When ordered Hf0.5Ti0.5O2 [P-421m] is calculated with DFT-PBE, the harmonic mean of the directional hole effective masses is 2.485 m₀.